First-principles data

- alpha-alumina (No. 167), Si–Hf complex (SiAl–HfAl), charge -1, spin 1/2, about C3 symmetry, nucleus: Al with 6 O at 1.84 to 1.99 Å, 3.23 Å from the atom with the most spin, mean of 3 alike: PBEsol on HSE06 geometries (remark: this charge is never the stable one; the isotropic part lacks core polarization) a_iso(²⁷Al) -3.21 MHz, ²⁷Al anisotropic hyperfine constant b (A∥ = a + 2b) 0.50 MHz
- aluminum nitride, Ge–Ga complex (GeAl–GaAl), charge 0, spin 1/2, about Cs symmetry, nucleus: Al with 4 N at 1.86 to 1.89 Å, 3.19 Å from the atom with the most spin: r²SCAN on HSE06 geometries (remark: this charge is never the stable one; the isotropic part lacks core polarization) a_iso(²⁷Al) 21.9 MHz, ²⁷Al anisotropic hyperfine constant b (A∥ = a + 2b) 2.06 MHz